Computed values

- HfNb3S8 (space group P-3m1, no. 164): GFN1-xTB (tight binding) (remark: doubtful: it relaxed to a cell whose proportions differ from the given one's by over 8%) volume 16.8 Å³/atom
- LaPbAlNbO6 (space group F-43m), +2% biaxial strain in the (111) plane: PET-OMat-S (machine-learned potential) energy relative to the unstrained cell 5.003 meV/atom, mean in-plane stress, positive in tension 3.409 GPa
- Ca2CdZnO4 (space group Pm): DFT-PBE mean distance from the Ca site to its 4 nearest neighbours 2.254 Å
- CsLiTaNbO6 (space group R3m): DFT-PBE electron effective mass 1.05 m_e
- CsCl-type RuAl, +2.4% strain applied along the [001] axis: DFT-PBE lowest optical phonon at the zone centre (negative if imaginary) 300.9 cm⁻¹
- CoPt3Sn4 (space group R3m, no. 160): DFT-PBEsol density 12.79 g/cm³, mean distance to the nearest neighbour 2.634 Å, lattice constant a 8.334 Å, lattice constant c 7.249 Å, mean distance from the Pt site to its 13 nearest neighbours 3.088 Å
- Sc2InAlN4 (space group P4/mmm): PET-OMAD-S (machine-learned potential) volume 11.0 Å³/atom
- GeSi2O6 (space group C222, no. 21): PBE+D3(BJ) electron effective mass 0.55 m_e